DFT results

## free-standing (111) slab of polar orthorhombic (Pca21) HfO2 with 5 cation layers, polarization axis c, +1.5% applied biaxial strain, 1 OH⁻ bound to the positively poled surface and as many H⁺ to the negatively poled one per 46 Å² cell
r²SCAN+rVV10 results
remark: not checked against measurements; sensitive to the arrangement of H
vacuum level (VL) offset of the +P face with respect to the −P face: 0.61 eV
ΔIP vs. bare film (bulk VBM reference, mean of both surfaces): -0.65 eV

## free-standing (111) slab of polar orthorhombic (Pca21) ZrO2 with 5 cation layers, c-axis polarization, per 46 Å² cell: 1 extra F⁻ on the positive side, 1 extra H⁺ on the negative side
r²SCAN+rVV10 results
remark: not checked against measurements; sensitive to the arrangement of H
vacuum level (VL) offset of the +P face with respect to the −P face: 1.13 eV
ΔIP vs. bare film (bulk VBM reference, mean of both surfaces): -0.42 eV